DFT results

Compound & Symmetry & System & Functional & Remark & Result \\
\hline
hexagonal Zr₆SiP₂ & P6̄2m, no. 189 & - & r2SCAN meta-GGA & - & a 7.184 Å; unit-cell edge length c 3.838 Å; volumetric mass density 6.171 g cm⁻³; average nearest-neighbor distance ⟨dNN⟩ 2.750 Å \\
monoclinic Ba₂Ag₂HfS₅ & C2/m, no. 12 & - & HSE06 hybrid DFT & - & calculated smallest direct gap 1.623 eV \\
Co2Ru4Ni6Cu3 & C2/m & -2.25% uniaxial strain along [010], other dimensions held & DFT (PBEsol) & - & density of states N(E) averaged over approximately EF ± 0.4 eV 1.190 states/eV per atom; spin polarization near the Fermi level -11.34 %; largest local magnetic moment (spin contribution) 0.862 μ_B; energy relative to the unstrained structure 7.856 meV/atom; uniaxial stress (tension positive) -10.04 GPa \\
trigonal potassium hexafluororhenate(IV) & P3̄m1, no. 164 & - & OFR2 & doubtful: it includes the strain energy of another functional's geometry & formation energy -2.5 eV per atom \\